CuSi2P3(010) [Imm2] by DFT-r2SCAN → work function 5.29 eV
ThSi (thorium monosilicide) [Pnma], (102) facet by r2SCAN+rVV10 → work function 3.57 eV
Ta3P(110) [I-42m] by r2SCAN+rVV10 → work function 3.78 eV
Zr30In5CBi18(10-12) [P-31m] by DFT-r2SCAN → work function 3.88 eV
MnIr2 [Cmcm], (310) surface by DFT-r2SCAN → work function 4.89 eV
Sc2HfCO2(10-12) [P63/mmc] by DFT-r2SCAN → work function 3.02 eV
CrB-type ZrAl(021) [Cmcm] by DFT-r2SCAN → work function 4.46 eV
Zr3Si(110) [P42/n] by DFT-r2SCAN → work function 3.34 eV
Mg5Rh4Hg2(11-20) [R-3m] by DFT-r2SCAN → work function 4.29 eV
Mo2Ni21B6 [Fm-3m], (111) surface by DFT-r2SCAN → work function 5.05 eV
ScNiRh2B [P4/mmm], (111) surface, no spin by DFT-r2SCAN → work function 4.84 eV
Fr2Au(0001) [P-3m1] by r2SCAN+rVV10 → work function 1.90 eV
ZnSnP2 (zinc tin phosphide) [P-3m1], (0001) facet by r2SCAN+rVV10 → work function 5.99 eV
Zr3Al6Ge [Cmmm], (151) surface by DFT-r2SCAN → work function 4.02 eV
CaPtIn2 [Cmcm], (170) surface by DFT-r2SCAN → work function 3.41 eV
Ni2Al5Ge [P21/m], (101) surface, no spin by DFT-r2SCAN → work function 4.40 eV